| crystal | case | method | remark | result |
|---|---|---|---|---|
| the gas-phase dissociative ionization e⁻ + PtO → Pt⁺ + O + 2 e⁻ | - | B2GP-PLYP-D3(BJ)//ωB97X-D3(BJ) | not checked against measurements; includes a large, rough spin-orbit shift | thermodynamic energy threshold E_thr at 0 K 13.00 eV |
| an isolated pair of neutral Fe and Pt atoms | lowest electronic state found, relative to the separate atoms | scalar-relativistic Hartree-Fock | not checked against measurements | V(r = 0.3 Å) 11060.7 eV; V(r = 0.35 Å) 7313.0 eV; V(r = 0.4 Å) 4949.0 eV; V(r = 0.45 Å) 3466.9 eV; V(r = 0.5 Å) 2496.8 eV; V(r = 0.6 Å) 1347.3 eV |
| amorphous indium gallium zinc oxide with an atomic ratio of In:Ga:Zn = 3:1:1 | O atom (neighbours In at 2.04 Å (which has 5 O), In at 2.11 Å (5 O), In at 2.15 Å (6 O); 2.53 Å from the defect) at an O vacancy holding two H (charge 0; as two H on metals; the missing O was bonded to 3 In and 1 Ga; nearest metals Ga at 1.8 Å, In at 2.3 Å, In at 2.7 Å, In at 2.7 Å and In at 3.4 Å) | r2SCAN ΔSCF | not checked against measurements; a learned potential made the glass | O 1s XPS binding energy shift vs. the mean over O atoms in the defect-free film -0.50 eV |
| gas-phase reaction [B(NH2)3]2 → 2 B(NH2)3 | - | CCSD(T)//PBE0-D3(BJ) | not checked against measurements; the dimer is a loose pair | ΔH_diss(298 K) 15.4 kJ/mol |